First-principles data

PBE+U run on Ba2FeIn2O6 in C2/m finished: E_f = -2.2 eV atom⁻¹
PBE run on NaLiNb2O4 in P-3m1 finished: E_f = -2.3 eV atom⁻¹
r²SCAN run on NbTiCN in Cm finished: E_f = -1.3 eV atom⁻¹
r²SCAN run on KCdBi in P4/nmm finished: E_f = -0.4 eV atom⁻¹
SCAN run on LuAlO3 in I4/mcm (remark: doubtful: it includes the strain energy of another functional's geometry) finished: E_f = -3.7 eV atom⁻¹
LDA run on Ti2S3Se in P3m1 finished: E_f = -1.5 eV atom⁻¹
PBE+D3(BJ) run on MoReTe4 in Cm finished: E_f = -0.1 eV atom⁻¹
PBEsol run on Li2GaAlO4 in C2/m finished: E_f = -2.4 eV atom⁻¹
PBE run on In3GaAlP5 in Cm finished: E_f = -0.3 eV atom⁻¹
MACE-MPA-0 (machine-learned potential) run on RuNiGeSi in Pm finished: E_f = -0.4 eV atom⁻¹
LAK run on AgCoO2 in R-3m finished: E_f = -1.1 eV atom⁻¹
PBE+U run on Fe2VAs3O12 in Cmm2 finished: E_f = -1.8 eV atom⁻¹
revTPSS run on WMoO6 in P21/m, P21/m ordered phase, 0% dissimilar pairs (remark: doubtful: it includes the strain energy of another functional's geometry) finished: E_f = -1.9 eV atom⁻¹
PET-OMat-S (machine-learned potential) run on RuAuAg2 in Pmm2 finished: E_f = 0.3 eV atom⁻¹
PET-MAD-S 1.6 (machine-learned potential) run on HfSiGe2 in R3m finished: E_f = 0.3 eV atom⁻¹
vdW-DF-cx run on YLuO3 in I4/mcm finished: E_f = -3.5 eV atom⁻¹
PET-OMAD-S (machine-learned potential) run on Sn4SSe3 in Pmmm finished: E_f = -0.4 eV atom⁻¹
LDA run on LiGaO2 in P4mm finished: E_f = -1.8 eV atom⁻¹
PBE run on Ti3Nb3C4 in P-3m1 (remark: doubtful: it includes the strain energy of another functional's geometry) finished: E_f = -0.6 eV atom⁻¹
PBEsol run on PbFe2TiO6 in R3 finished: E_f = -1.7 eV atom⁻¹
MS2 run on TaIr2WO8 in Cmm2 (remark: doubtful: it includes the strain energy of another functional's geometry) finished: E_f = -1.6 eV atom⁻¹
r²SCAN run on Ta3Ir3Ge2Si in P-6 (remark: doubtful: it includes the strain energy of another functional's geometry) finished: E_f = -0.5 eV atom⁻¹
PBE+U run on Os2FeO6 in P21/c finished: E_f = -1.5 eV atom⁻¹
LDA run on In3GaSe4 in P3m1 (remark: doubtful: it includes the strain energy of another functional's geometry) finished: E_f = -0.5 eV atom⁻¹
MACE-MPA-0 (machine-learned potential) run on Ti4Nb2CN5 in P-3m1 finished: E_f = -1.4 eV atom⁻¹
LDA run on NbWSe4 in P-3m1 (remark: doubtful: it includes the strain energy of another functional's geometry) finished: E_f = -0.7 eV atom⁻¹
PET-OMat-S (machine-learned potential) run on PtTe in P63mc finished: E_f = -0.1 eV atom⁻¹
optB88-vdW run on Hf2Ta3CrC6 in Cm (remark: doubtful: it includes the strain energy of another functional's geometry) finished: E_f = -0.7 eV atom⁻¹
PBEsol run on BaCa2Sb2 in Cmc21 finished: E_f = -1.0 eV atom⁻¹
PET-OMat-S (machine-learned potential) run on TaNbRu2Co2 in Imm2 finished: E_f = -0.1 eV atom⁻¹
PBE+D3(BJ) run on Zr2I3Br3 in Pm finished: E_f = -1.4 eV atom⁻¹
SevenNet-l3i5 (machine-learned potential) run on CoNiAl in I4mm (remark: doubtful: it relaxed to a cell whose proportions differ from the given one's by over 8%) finished: E_f = -0.4 eV atom⁻¹